* 1T-SnSe2 [P-3m1], electrons: PBEsol on HSE06 bands phonon cutoff energy 31 meV
* TiTe4 [P4/mcc]: r²SCAN phonon cutoff energy 31 meV
* Al₇Au₃Pr [R3̄c, rhombohedral]: r²SCAN phonon cutoff energy 43 meV
* Sc₄Se₃S [Cmmm, orthorhombic]: r²SCAN phonon cutoff energy 45 meV
* Ti5Ge3 [P63/mcm]: r²SCAN phonon cutoff energy 47 meV
* HfO2 [Pca21], electrons: PBEsol on HSE06 bands with spin–orbit coupling phonon cutoff energy 96 meV
* Co₃Ge₇ [Im3̄m, cubic]: r²SCAN phonon cutoff energy 38 meV
* Zr₄Sb₂AsP [P3̄m1, trigonal]: PBEsol with spin–orbit coupling phonon cutoff energy 48 meV
* rock-salt ScSb: PBEsol with spin–orbit coupling phonon cutoff energy 30 meV
* BiCoZr [F4̄3m, cubic], holes in the valence band: PBEsol on HSE06 bands with spin–orbit coupling phonon cutoff energy 32 meV
* rock-salt TiC [Fm-3m]: r²SCAN phonon cutoff energy 92 meV
* thortveitite (Sc₂Si₂O₇) [C2/m, monoclinic], mobile electrons: PBEsol on HSE06 bands phonon cutoff energy 152 meV
* tetragonal LaC2 [I4/mmm]: r²SCAN phonon cutoff energy 220 meV
* RhTiSi [Pnma, orthorhombic]: r²SCAN phonon cutoff energy 52 meV
* Ga₈Ir₃Er₃ [Immm, orthorhombic]: r²SCAN phonon cutoff energy 32 meV
* rhombohedral CaC₆: r²SCAN phonon cutoff energy 190 meV
* AlCu₃ [P6₃/mmc, hexagonal]: r²SCAN phonon cutoff energy 39 meV
* TiGe [Cmcm, orthorhombic]: r²SCAN phonon cutoff energy 38 meV
* Ir₂CaSi₂ [I4/mmm, tetragonal]: PBEsol with spin–orbit coupling phonon cutoff energy 57 meV
* Pt₂Te₃ [R3̄m, rhombohedral]: r²SCAN phonon cutoff energy 22 meV
* MoHfP [P6̄2m, hexagonal]: PBEsol with spin–orbit coupling phonon cutoff energy 58 meV
* ZnPd₆La₂ [P3̄m1, trigonal]: r²SCAN phonon cutoff energy 32 meV
* TaN [P-62m]: PBEsol with spin–orbit coupling phonon cutoff energy 88 meV
* HfPtAl [P-62m]: PBEsol with spin–orbit coupling phonon cutoff energy 43 meV
* Rh₅TiMg₂B₂ [P4/mbm, tetragonal]: r²SCAN phonon cutoff energy 79 meV
* ZrB [R3̄m, rhombohedral]: r²SCAN phonon cutoff energy 94 meV
* PdAsSe [P213]: r²SCAN phonon cutoff energy 30 meV
* GaTi₄C₃ MAX phase: r²SCAN phonon cutoff energy 90 meV
* antiperovskite InTi₃C: r²SCAN phonon cutoff energy 79 meV
* C15 Laves phase Pt₂Ba: r²SCAN phonon cutoff energy 20 meV
* Ta4NbRh [Cmmm]: PBEsol with spin–orbit coupling phonon cutoff energy 30 meV
* AlTa₂C MAX phase: PBEsol with spin–orbit coupling phonon cutoff energy 87 meV